Calculated properties

When the Li_C defect in 3C-SiC (defect charge +1, spin moment 2 μB, off-center Li in a vacancy-interstitial-like configuration) is calculated with r2SCAN (remark: rough, as a distortion around the defect is nearly unstable), the on-site spring constant k_min of lithium in the most compliant direction is 6.7 eV/Å², the middle eigenvalue of the on-site force-constant matrix of Li is 12.0 eV/Å² and the on-site spring constant k_max of lithium in the direction of greatest stiffness is 12.2 eV/Å².